Simulation summary

At the r²SCAN level, a neutral Sn_Au center in Sn2AuNi5 in No. 40 (48-atom supercell) shows an avg. 1NN radial relaxation around the defect (+ outward, − inward) of 0.010 angstrom and a largest displacement of a host atom of 0.162 angstrom.
At the r2SCAN+SOC level, the (110) surface plane of Pt3RuY4 in No. 123 (film thickness 7.3 Å) (remark: doubtful) shows an electronic DOS in a window of about ±0.2 eV centered on the Fermi energy of 0.739 states/eV per atom.